DFT results

At the r2SCAN+rVV10 level, a surface Hf atom (bonded to 6 O, and to O of the adsorbate; 1.8 Å below the adsorbate-free surface's top heavy atom; one of 2 alike) beside the adsorbed product of the step O-H* + SiPh(OMe)3 → O-SiPh(OMe)2* + MeOH on monoclinic HfO₂(-111) hydroxylated to 2.3 bridged and 2.3 terminal OH groups/nm² (coverage 0.76 per nm²) (remark: the product may have lower forms) shows a shortest Hf–O bond length of 2.05 Å, a length of the longest hafnium–oxygen bond of 2.26 Å and an interatomic distance of the Hf-O bond (substrate to adsorbate) of 2.21 Å.